Computed values

Task: estimate the spin-polarised G0W0 from HSE06 result for Mg2 O3 V1 (space group P-3m1, No. 164).
Answer: onset of empty d states above E_C in HSE06-based G0W0 1.25 eV

Q: What does spin-polarised G0W0 from HSE06 give for Cu1 O5 Ti2 (space group C2/c, No. 15)?
A: The onset of empty d states above E_C in HSE06-based G0W0 is 0.00 eV.

Q: What does spin-polarised G0W0 from HSE06 give for Fe3O4 (triiron tetraoxide) (space group Cmcm, No. 63)?
A: The onset of empty d states above E_C in HSE06-based G0W0 is 0.00 eV.

Q: What does spin-polarised G0W0 from HSE06 give for Ca2 O4 V1 (space group Pbam, No. 55)?
A: The onset of empty d states above E_C in HSE06-based G0W0 is 0.00 eV.